{"compound": "rutile TiO2 with 1 Al for Ti and 1 F for O in 8 formula units", "system": "lowest arrangement found, (110) film clamped to the lattice of MoO2, space group P1, the ideal rutile cell's axes a ≤ b", "method": "PBEsol on r²SCAN+rVV10 geometries", "remark": "not checked against measurements", "average BEC of Al along a [e]": 3.40, "average Born dynamical charge of Al along b [e]": 3.42, "mean aluminum Born dynamical charge along c [e]": 3.86, "average BEC of Ti along a [e]": 5.18, "average Born dynamical charge of Ti along b [e]": 5.10, "mean titanium Born dynamical charge along c [e]": 6.79}